Compound & System & Theory & Remark & Result \\
\hline
bulk InP (F-43m) in which B substitutes for 6.25% of the In (N_B = 1.2×10²¹ cm⁻³) & periodic array of neutral dopants, at the undoped r2SCAN+rVV10 lattice, no spin-orbit coupling & HSE06 on r2SCAN geometries & not checked against measurements & number of free carriers per dopant in the host's bands 0.00; calculated band gap of the undoped host 1.389 eV; calculated gap between the doped cell's filled and empty bands (at the sampled k-points) 1.165 eV \\
Os-doped 2H-MoTe$_2$ (P63/mmc) with 4.17% of Mo sites substituted (5.4×10²⁰ cm⁻³) & bulk layered crystal, periodic array of neutral dopants, at the undoped r2SCAN+rVV10 lattice, site symmetry mm2, no spin-orbit coupling & TASK on r2SCAN+rVV10 geometries & not checked against measurements; one dopant per cell can't show mixed charge states & number of free carriers per dopant in the host's bands 0.00 \\
heavily germanium-doped ZnO (P63mc, 6.25% of the zinc replaced, 2.6×10²¹ dopant atoms/cm³) & periodic array of neutral dopants, at the undoped r2SCAN lattice, site symmetry m, no spin-orbit coupling & r2SCAN & not checked against measurements; one dopant per cell can't show mixed charge states & number of free carriers per dopant in the host's bands 0.00 \\
heavily yttrium-doped GaN (P63mc, 2.78% of the gallium replaced, 1.2×10²¹ dopant atoms/cm³) & periodic array of neutral dopants, at the undoped r2SCAN lattice, no spin-orbit coupling & r2SCAN & not checked against measurements & number of free carriers per dopant in the host's bands 0.00 \\
InGaZnO4 (R3m) with Sb on 25% of the Ga sites (3.1×10²¹ cm⁻³) & crystal with Ga and Zn in separate layers, periodic array of neutral dopants, at the undoped r2SCAN lattice, site symmetry m, no spin-orbit coupling & HSE06 on r2SCAN geometries & not checked against measurements; one dopant per cell can't show mixed charge states & number of free carriers per dopant in the host's bands 0.00 \\
Te-doped 2H-MoS$_2$ (P63/mmc) with 2.08% of S sites substituted (7.7×10²⁰ cm⁻³) & bulk layered crystal, periodic array of neutral dopants, at the undoped r2SCAN+rVV10 lattice, no spin-orbit coupling & LAK on r2SCAN+rVV10 geometries & not checked against measurements & number of free carriers per dopant in the host's bands 0.00 \\
2H polytype of MoSe$_2$ (P63/mmc) with sulfur replacing 6.25% of the selenium (2.0×10²¹ dopant atoms per cm³) & bulk layered crystal, periodic array of neutral dopants, at the undoped r2SCAN+rVV10 lattice, no spin-orbit coupling & TASK on r2SCAN+rVV10 geometries & not checked against measurements & number of free carriers per dopant in the host's bands 0.00 \\
α-Ga$_2$O$_3$ (R-3c) with 1.56 % of the Ga atoms substituted by Mo, i.e. 6.5×10²⁰ Mo per cm³ & periodic array of neutral dopants, at the undoped r2SCAN lattice, no spin-orbit coupling & r2SCAN & not checked against measurements; one dopant per cell can't show mixed charge states & number of free carriers per dopant in the host's bands 0.00 \\
InGaZnO4 (R3m) with La on 6.25% of the In sites (7.7×10²⁰ cm⁻³) & crystal with Ga and Zn in separate layers, periodic array of neutral dopants, at the undoped r2SCAN lattice, no spin-orbit coupling & LAK on r2SCAN geometries & not checked against measurements & number of free carriers per dopant in the host's bands 0.00 \\
cubic SrTiO3 (Pm-3m) with Zr on 3.7% of the Ti sites (6.2×10²⁰ cm⁻³) & periodic array of neutral dopants, at the undoped r2SCAN lattice, no spin-orbit coupling & LAK on r2SCAN geometries & not checked against measurements; forms that distort the whole host were lower & number of free carriers per dopant in the host's bands 0.00 \\
cubic BN (F-43m) with C on 6.25% of the B sites (5.3×10²¹ cm⁻³) & periodic array of neutral dopants, at the undoped r2SCAN lattice, site symmetry 3m, no spin-orbit coupling & r2SCAN & not checked against measurements; one dopant per cell can't show mixed charge states & number of free carriers per dopant in the host's bands 0.00 \\
α-Ga$_2$O$_3$ (R-3c) with 1.56 % of the Ga atoms substituted by Sb, i.e. 6.5×10²⁰ Sb per cm³ & periodic array of neutral dopants, at the undoped r2SCAN lattice, no spin-orbit coupling & TASK on r2SCAN geometries & not checked against measurements; one dopant per cell can't show mixed charge states & number of free carriers per dopant in the host's bands 0.00 \\